First-principles data

Calculations on Pca21 HfO2(110) on Aea2 Si2CN4(100) with r2SCAN+rVV10 with HSE06 band edges yield a valence band offset (HfO2 relative to Si2CN4) of -0.74 eV and a conduction band offset (HfO2 relative to Si2CN4) of -0.47 eV. With r2SCAN+rVV10 with HSE06 band edges, we obtain for Lu2O3(100) deposited on AlInN2(010) [wurtzite (10-10)] a valence band offset (Lu2O3 relative to AlInN2) of -1.09 eV and a conduction band offset (Lu2O3 relative to AlInN2) of 2.11 eV. With r2SCAN+rVV10 with HSE06 band edges, we obtain for P-4m2 Si3Ge(110) [diamond structure (100)] on I-42d MgGeP2(100), fit 2 (remark: not checked against measurements) a valence band offset (Si3Ge relative to MgGeP2) of 0.66 eV and a conduction band offset (Si3Ge relative to MgGeP2) of -0.60 eV. Calculations on Fm-3m CdO(100) on R3m InSe(0001) with r2SCAN+rVV10 with HSE06 band edges yield a valence band offset (CdO relative to InSe) of 0.24 eV and a conduction band offset (CdO relative to InSe) of 0.00 eV.